Compound	Space group	Theory	Result
Ag2GeF7	C2/c	DFT (r2SCAN)	principal component of the electric field gradient at the silver site 9.47 ×10²¹ V/m²; ηQ(Ag) 0.26; principal component of the electric field gradient at the germanium site 1.16 ×10²¹ V/m²; ηQ(Ge) 0.24; magnitude of the Ge quadrupole coupling constant 5.50 MHz; highest Ge NQR frequency 0.913 MHz
Al3Sc2Y	P4/mmm	DFT (r2SCAN)	principal component of the electric field gradient at the yttrium site -1.67 ×10²¹ V/m²; ηQ(Y) 0.00; principal component of the electric field gradient at the scandium site 0.18 ×10²¹ V/m²; ηQ(Sc) 0.00; magnitude of the Sc quadrupole coupling constant 0.950 MHz; highest Sc NQR frequency 0.204 MHz